Simulation summary

| Compound | Symmetry | Theory | Result |
|---|---|---|---|
| YAlGe | Cmcm | r2SCAN | root-mean-square Fermi velocity 7.05 10⁵ m/s; ratio of the highest to the lowest plasma frequency 1.41 |
| LaFeGe3 | I4mm | r2SCAN | root-mean-square Fermi velocity 5.00 10⁵ m/s |
| MoCoP | Pnma | r2SCAN | root-mean-square Fermi velocity 2.62 10⁵ m/s |
| Chevrel phase InMo6Se8 | R-3 | r2SCAN | root-mean-square Fermi velocity 1.50 10⁵ m/s; ratio of the highest to the lowest plasma frequency 1.10 |
| BaNi2P4 | I4/mmm | r2SCAN | root-mean-square Fermi velocity 4.90 10⁵ m/s |
| Ti5Ru7Sb3 | R3m | r2SCAN | root-mean-square Fermi velocity 1.28 10⁵ m/s |
| La3Ac3B2N7 | Cm | r²SCAN+rVV10 | root-mean-square Fermi velocity 4.01 10⁵ m/s; lowest plasma frequency of any direction 0.47 eV; resistivity times mean free path 105.9 10⁻¹⁶ Ω m²; resistivity times mean free path, along the best axis 42.5 10⁻¹⁶ Ω m²; resistivity times mean free path, along the worst axis 731.8 10⁻¹⁶ Ω m²; ratio of the highest to the middle plasma frequency 2.8 |
| ThGeSb | P4/nmm | r2SCAN | root-mean-square Fermi velocity 6.72 10⁵ m/s; ratio of the highest to the lowest plasma frequency 2.50 |
| Zr2NiN | Cmcm | r2SCAN | root-mean-square Fermi velocity 3.42 10⁵ m/s; ratio of the highest to the lowest plasma frequency 1.35 |
| SrNiP | P63/mmc | r2SCAN | root-mean-square Fermi velocity 4.50 10⁵ m/s; ratio of the middle to the lowest plasma frequency 6.3 |
| FeIr5 | P4/mmm | r2SCAN | root-mean-square Fermi velocity 4.82 10⁵ m/s |
| HfVGe | I4/mmm | r2SCAN | root-mean-square Fermi velocity 4.52 10⁵ m/s; ratio of the middle to the lowest plasma frequency 2.6 |
| Ti3Co5Ni15P6 | R3m | r2SCAN | root-mean-square Fermi velocity 1.31 10⁵ m/s |
| Y5Pt4 | P41212 | r2SCAN | root-mean-square Fermi velocity 1.76 10⁵ m/s |
| ThMn2AlSi2 | Cmmm | r2SCAN | root-mean-square Fermi velocity 3.09 10⁵ m/s; excess of the majority spin's squared plasma frequency over the minority's 0.0 eV² |
| Fe2CuGe | F-43m | r2SCAN | root-mean-square Fermi velocity 2.72 10⁵ m/s; excess of the majority spin's squared plasma frequency over the minority's 0.0 eV² |
| La3Cu4P4O2 | I4/mmm | r2SCAN | root-mean-square Fermi velocity 4.10 10⁵ m/s; ratio of the middle to the lowest plasma frequency 3.3 |
| Sc6IrTe2 | P-62m | r2SCAN | root-mean-square Fermi velocity 1.77 10⁵ m/s |
| Fe3AuN | Pm-3m | r2SCAN | root-mean-square Fermi velocity 3.18 10⁵ m/s; excess of the majority spin's squared plasma frequency over the minority's 2.1 eV² |
| TaSn2 | Fddd | r2SCAN | root-mean-square Fermi velocity 4.57 10⁵ m/s |
| Mo5SiP2 | I4/mcm | r2SCAN | root-mean-square Fermi velocity 2.90 10⁵ m/s |
| CsMnTe2 | I-4m2 | r2SCAN | root-mean-square Fermi velocity 3.79 10⁵ m/s; excess of the majority spin's squared plasma frequency over the minority's 3.8 eV² |
| Sr5LaAlSi5 | Amm2 | r2SCAN | root-mean-square Fermi velocity 3.25 10⁵ m/s |
| BaIr2B2 | I4/mmm | r2SCAN | root-mean-square Fermi velocity 5.60 10⁵ m/s |
| FeIr3 | I4/mmm | r2SCAN | root-mean-square Fermi velocity 5.02 10⁵ m/s |
| Ta2NbSe2 | I4/mmm | r2SCAN | root-mean-square Fermi velocity 6.95 10⁵ m/s; mean plasma frequency within the layers in r2SCAN 5.28 eV |
| Zr5Si3 | I4/mcm | r2SCAN | root-mean-square Fermi velocity 3.12 10⁵ m/s |
| ScOsB2 | Pnma | r2SCAN | root-mean-square Fermi velocity 2.37 10⁵ m/s |
| tetragonal Zr2Cu | - | r2SCAN | root-mean-square Fermi velocity 4.55 10⁵ m/s |
| LiNiRuGe | P4/nmm | r2SCAN | root-mean-square Fermi velocity 4.62 10⁵ m/s; ratio of the highest to the lowest plasma frequency 1.41 |
| SrPtP | P63/mmc | r2SCAN | root-mean-square Fermi velocity 6.61 10⁵ m/s; ratio of the middle to the lowest plasma frequency 5.0 |
| Mn3CuAu | P4/nmm | r2SCAN | root-mean-square Fermi velocity 5.71 10⁵ m/s |